Computed values

ZrNbAlC (11$\bar{2}$0) in P$\bar{3}$m1, 8.0 Å thick; LDA; DOS near E$_F$ (about ±0.2 eV): 0.693 states/eV per atom
V5Mn6Si in Cmmm, (010) surface, 18.0 Å film; PBEsol (remark: doubtful); DOS near E$_F$ (about ±0.2 eV): 0.732 states/eV per atom; spin polarisation in the vicinity of the Fermi level: -8.63 %; largest atomic spin magnetic moment: 1.261 μB
epsilon-Fe2N-type W$_2$C (11$\bar{2}$0), 5.2 Å thick; PBEsol; DOS near E$_F$ (about ±0.2 eV): 0.559 states/eV per atom
VPd$_2$Au in R3m; r²SCAN; DOS near E$_F$ (about ±0.2 eV): 0.894 states/eV per atom; Fermi-surface average of v$_F$: 4.139 10⁵ m/s
Hf8Sn in I4/mmm, (100) surface, 9.5 Å film; HISS (remark: doubtful); DOS near E$_F$ (about ±0.2 eV): 0.760 states/eV per atom
Cu$_8$Sn in I4/mmm; MS-B86bl (remark: doubtful); DOS near E$_F$ (about ±0.2 eV): 0.274 states/eV per atom
Cu$_4$Al$_3$ (11$\bar{2}$0) in R3m, 4.1 Å thick; OFR2 (remark: doubtful); DOS near E$_F$ (about ±0.2 eV): 0.374 states/eV per atom
Ta3Ge2 in P4/mbm, (100) surface, 3.4 Å film; HSE03; DOS near E$_F$ (about ±0.2 eV): 0.760 states/eV per atom
La2Rh2Pd in P4/mbm, (101) surface, 6.9 Å film; PBEsol; DOS near E$_F$ (about ±0.2 eV): 0.370 states/eV per atom
Nb$_3$Pd$_2$ in I4/mmm; HISS; DOS near E$_F$ (about ±0.2 eV): 0.608 states/eV per atom
NbPt3, (100) film, about 9 Å thick, with Pd for the outermost Pt; HSE06; DOS near E$_F$ (about ±0.2 eV): 0.540 states/eV per atom
BaPdGe$_2$ (11$\bar{2}$0) in R$\bar{3}$m, 12.8 Å thick; vdW-DF3-opt1; DOS near E$_F$ (about ±0.2 eV): 0.461 states/eV per atom
Ag$_5$Cu (11$\bar{2}$0) in P$\bar{3}$m1, 8.5 Å thick; optPBE-vdW (remark: doubtful); DOS near E$_F$ (about ±0.2 eV): 0.212 states/eV per atom
CuAuSn (110) in F$\bar{4}$3m, 10.7 Å thick; PBEsol (remark: doubtful); DOS near E$_F$ (about ±0.2 eV): 0.396 states/eV per atom
ThPtIn (10$\bar{1}$0) in P$\bar{6}$2m, 19.5 Å thick; HSE06; DOS near E$_F$ (about ±0.2 eV): 0.480 states/eV per atom
Co$_5$Ga$_6$ (001) in Immm, 18.0 Å thick; LDA; DOS near E$_F$ (about ±0.2 eV): 0.560 states/eV per atom